{"formula": "WTeMo₂O₁₂", "sg": "#75", "xc": "PBEsol", "remark": "doubtful: the cell and its end members may not have kept one structure", "ΔH_mix relative to WMoO₆ (P4cc) and TeMoO₆ (P4cc) [meV/atom]": 3.761}